DFT results

Task: estimate the r2SCAN+rVV10 result for F$_3$IO (P2$_1$2$_1$2$_1$, No. 19).
Answer: electron band mass 1.10 m₀

Task: estimate the r2SCAN+U result for Mn(PO4)F (P-1).
Answer: electron band mass 1.80 m₀

Q: What does r2SCAN+rVV10 give for Ca$_2$S$_4$SnSr (P2/m, No. 10)?
A: The electron band mass is 0.48 m₀.

Task: estimate the r2SCAN+rVV10 result for BaSbSe2F (P-1).
Answer: electron band mass 0.52 m₀

Task: estimate the r2SCAN+U+rVV10 result for Br$_3$H$_4$MnN (P6$_3$, No. 173).
Answer: electron band mass 0.92 m₀

Task: estimate the r2SCAN result for Bi$_3$MgNb$_2$Rh$_3$ (Cc, No. 9).
Answer: electron band mass 0.76 m₀

Task: estimate the r2SCAN+U result for MoO$_{12}$Sb$_4$ (I4/mmm, No. 139).
Answer: electron band mass 0.48 m₀

Q: What does r2SCAN+rVV10 give for HO$_3$PSn (Cc, No. 9)?
A: The electron band mass is 1.90 m₀.

Q: What does r2SCAN+rVV10 give for Cs2NaGaP2 (Ibam)?
A: The electron band mass is 0.64 m₀.

Task: estimate the r2SCAN+rVV10 result for C$_{24}$H$_{16}$Cu$_4$N$_{30}$ (P$\bar{1}$, No. 2).
Answer: electron band mass 33.00 m₀

Q: What does r2SCAN+rVV10 give for C$_8$H$_{13}$Br$_2$NO$_4$ (P2$_1$, No. 4)?
A: The electron band mass is 10.00 m₀.

Q: What does r2SCAN give for BaO$_5$TeZn (C2/c, No. 15)?
A: The electron band mass is 0.37 m₀.